+0.5% strained surface of H–Si–O–Si(O)–NH₂ dimers; VASP (PBE, half hole); Si 2p shift of the left atom: 1.21 eV; Si 2p shift of the right atom: 1.84 eV